Crystal & Symmetry & Theory & Bulk modulus [GPa] \\
\hline
tetragonal Cu$_{2}$Sr & I4$_{1}$/amd & PBEsol & 54 \\